Q: What does r2SCAN meta-GGA give for tetragonal Al2Zn2Pt7Pd5 (I-42m, #121) (remark: doubtful: it includes the strain energy of another functional's geometry)?
A: The formation energy is -0.51 eV per atom.

Q: What does DFT-LDA give for NiPt2Pd3Si3 (Amm2) (remark: doubtful: it includes the strain energy of another functional's geometry)?
A: The formation energy is -0.71 eV per atom.

Q: What does DFT (PBE) give for KHF2 (I4/mcm) (remark: doubtful: it includes the strain energy of another functional's geometry)?
A: The formation energy is -2.25 eV per atom.
In experiments on it, the formation enthalpy is -2.384 eV/atom (tetragonal, 298 K).

Q: What does r2SCAN meta-GGA give for ilmenite-type SnMgO3 (R-3, #148)?
A: The formation energy is -2.31 eV per atom.

Task: estimate the r2SCAN meta-GGA result for WS2 (P63/mmc) (remark: doubtful: it includes the strain energy of another functional's geometry).
Answer: formation energy -0.93 eV per atom
Experiment gives WS2 (P63/mmc) a formation enthalpy of -259.4 kJ/mol (hexagonal, 298 K).

Q: What does PBE+D3 give for orthorhombic SnCa2O4 (Pbam, #55)?
A: The formation energy is -2.45 eV per atom.

Q: What does revPBE+D3(BJ) give for tetragonal ZnMg4O5 (I4/mmm, #139) (remark: doubtful: it includes the strain energy of another functional's geometry)?
A: The formation energy is -2.58 eV per atom.

Task: estimate the MACE-MPA-0 (machine-learned potential) result for tetragonal GaInSc2N4 (P4/mmm, #123).
Answer: formation energy -0.86 eV per atom

Task: estimate the PET-OMat-S (machine-learned potential) result for a sheet of Pt3Se4S2 (R3) (1 layer) (remark: doubtful: it includes the strain energy of another functional's geometry).
Answer: formation energy -0.38 eV per atom

Q: What does DFT-LDA give for trigonal ZnBeO2 (P3m1, #156)?
A: The formation energy is -2.28 eV per atom.

Q: What does MACE-MPA-0 (machine-learned potential) give for orthorhombic Na2CsBO3 (Pmmn, #59)?
A: The formation energy is -2.06 eV per atom.

Q: What does PET-OMat-S+D3(BJ) (machine-learned potential) give for InGaSeTe (Cm)?
A: The formation energy is -0.37 eV per atom.

Task: estimate the DFT (PBE) result for orthorhombic ZrGe2O6 (C222, #21).
Answer: formation energy -2.10 eV per atom

Task: estimate the PET-OMat-S+D3(BJ) (machine-learned potential) result for trigonal Cd6S3Te2Se (P31m, #157).
Answer: formation energy -0.52 eV per atom

Q: What does DFT (PBE) give for HfSeTe (P3m1) (remark: doubtful: it includes the strain energy of another functional's geometry)?
A: The formation energy is -1.08 eV per atom.

Q: What does PBE+D3 give for trigonal SnSSe (P3m1, #156)?
A: The formation energy is -0.42 eV per atom.

Task: estimate the MACE-MPA-0 (machine-learned potential) result for trigonal SnO2 (P3121, #152).
Answer: formation energy -1.48 eV per atom
Experimentally, SnO2 (tetragonal, P42/mnm) has a formation enthalpy of -577.63 kJ/mol (298 K).

Task: estimate the DFT (PBE) result for monoclinic CsBSe3 (P21/c, #14) (remark: doubtful: it includes the strain energy of another functional's geometry).
Answer: formation energy -0.57 eV per atom

Q: What does r2SCAN+rVV10 give for rhombohedral GeSb2Te4 (R3m, #160) (remark: doubtful: it includes the strain energy of another functional's geometry)?
A: The formation energy is -0.08 eV per atom.
Experimentally, GeSb2Te4 (phase not stated) has a formation enthalpy of -92 kJ/mol, or -0.136 eV/atom.

Task: estimate the DFT-LDA result for ZnZrO3 (R3c) (remark: doubtful: it includes the strain energy of another functional's geometry).
Answer: formation energy -2.98 eV per atom

Q: What does vdW-DF-cx give for CdI2-type HfS2?
A: The formation energy is -1.79 eV per atom.

Task: estimate the DFT (PBEsol) result for Ga4AlAs2P2Sb (Cm).
Answer: formation energy -0.31 eV per atom

Q: What does AM05 give for orthorhombic Al3GaZr4 (Pmmm, #47) (remark: doubtful: it includes the strain energy of another functional's geometry)?
A: The formation energy is -0.48 eV per atom.

Task: estimate the r2SCAN meta-GGA result for MgSiO3 (C2/m) (remark: doubtful: it includes the strain energy of another functional's geometry).
Answer: formation energy -3.07 eV per atom
Experiment gives MgSiO3 (enstatite, Pbca) a formation enthalpy of -1545.1 kJ/mol (298 K).